HSE06 on r2SCAN geometries predicts that a Ga atom (bonded to 3 O and 1 H; to 4 O without the defect; 1.85 Å from the defect) at an O vacancy holding two H (charge 0; as two H on metals; the missing O was bonded to 2 Ga and 1 Zn; nearest metals Ga at 1.7 Å, Ga at 1.9 Å, Zn at 3.4 Å, In at 3.9 Å and Ga at 4.1 Å) in amorphous InGaZnO4 of low density (5.24 g/cm³) (remark: such values missed their lab check; a learned potential made the glass) has a C_Q (e²qQ/h) of ⁷¹Ga of 35.2 MHz.